Computed values

Task: estimate the PBEsol result for Hf3Nb2Cr3N8 (Pm) (+3% biaxial strain in the (100) plane).
Answer: N(E) within ~0.4 eV of E_F 0.377 states/eV per atom, spin polarization around the Fermi energy -1.04 %, max. atomic spin moment m_s 2.005 μ_B, strain energy E_s 29.56 meV/atom and direction-averaged in-plane stress σ_ip (positive for tension) 14.58 GPa

Q: What does r2SCAN give for Zn2HfSiO6 (R3) (at 4 GPa)?
A: The effective mass of electrons is 0.38 mₑ.